Computed values

formula & symmetry & case & theory & remark & result \\
\hline
monoclinic CuCr$_{2}$O$_{3}$ & C2/m & - & DFT-HSE06 & - & maximum site-projected spin moment 3.617 μ_B \\
CaCdSi2O6 & C2/c & - & PBE+D3(BJ) & - & mean atomic volume 12 Å^3/atom \\
L10 NiFe & P4/mmm & +5.4% shear strain between [110] and [001] & DFT-PBEsol & without LO-TO splitting & maximum zone-center phonon frequency (no LO-TO splitting) 312 cm⁻¹ \\
Mo3Nb3CN5 & P4mm & - & AM05 & - & mean density of states in a window of roughly ±0.4 eV centred on E$_{F}$ 0.427 states/eV per atom \\
monoclinic VCuI$_{2}$F & C2/m & under 6 GPa pressure & DFT-PBEsol & - & unit cell dimension a 7.730 Å; unit cell dimension b 7.170 Å; lattice constant c 7.488 Å; mass density 6.418 g/cm³; avg. NN distance r$_{NN}$ 2.362 Å; shortest V–neighbor distance in the first coordination shell 1.932 Å \\
orthorhombic RuVO$_{4}$ & Cmmm & -1.5% (001) biaxial strain & PET-OMAD-S (machine-learned potential) & - & mean atomic volume 10 Å^3/atom \\
orthorhombic Ta$_{2}$Mo$_{3}$Co$_{3}$ & Amm2 & under 9 GPa pressure & DFT-PBE & - & longest Ta–neighbour distance in the first coordination sphere 3.084 Å; change in cell volume -3.681 % \\
NaCrSe2 & R-3m & - & DFT (LDA) & - & lowest Γ-point phonon frequency excluding acoustic modes (imaginary reported as negative) 136.4 cm⁻¹ \\
rhombohedral MgScGaO$_{4}$ & R3m & - & DFT-PBEsol & - & mean atomic volume 11 Å^3/atom \\
WSeTe & P-3m1 & - & DFT (LDA) & - & mean atomic volume 22 Å^3/atom \\
cubic RbSnBr$_{3}$ & Pm-3m & under 2 GPa pressure & DFT (LDA) & without LO-TO splitting & maximum zone-center phonon frequency (no LO-TO splitting) 152 cm⁻¹ \\
tetragonal HfNbZrTiO$_{8}$ & I-4 & +1.2% (001) biaxial strain & DFT-PBE & - & mean atomic volume 11 Å^3/atom \\